Simulation summary

At the DD-PBE0 on HSE06 geometries level, the (Y_Al + Zn_Al) complex in alpha-Al2O3 (charge +1, spin 1, about C1 symmetry, nucleus: O with 4 Al at 1.86 to 2.00 Å, 4.7 Å from the atom with the most spin) shows a ¹⁷O isotropic hyperfine coupling constant of -5.79 MHz, an A_dip(¹⁷O) (A∥ = A_iso + 2A_dip) of -5.50 MHz, an oxygen-17 quadrupole coupling constant (QCC) of 1.66 MHz and a Voronoi spin population of the atom of 0.059 electrons.

According to PBEsol on HSE06 geometries, the (Ga_Mg + Na_Mg) complex in MgO (Fm-3m) (charge -1, spin 1/2, about C2v symmetry, nucleus: O with 5 Mg at 2.05 to 2.12 Å and 1 Ga at 2.19 Å, 2.19 Å from the atom with the most spin, mean of 2 alike) (remark: this charge is never the stable one) has a ¹⁷O isotropic hyperfine coupling constant of -109 MHz, an A_dip(¹⁷O) (A∥ = A_iso + 2A_dip) of -9.08 MHz, an oxygen-17 quadrupole coupling constant (QCC) of -1.39 MHz and a Voronoi spin population of the atom of 0.069 electrons.